rev-vdW-DF2 predicts that the CH2CO adsorbate on Ir(211) (remark: this method missed its lab check) has an adsorption energy (negative if bound) of -2.22 eV and a formation energy (against CH4(g), H2O(g) and H2(g)) of 1.65 eV. scalar-relativistic r2SCAN predicts that the O–Ar pair (neutral atoms, isolated) (collision: head-on, energy: CM frame, electronic state: lowest found) (remark: not checked against measurements) has a distance of closest approach (at 1000 eV) of 0.3437 Å and a distance of closest approach (at 3000 eV) of 0.2097 Å.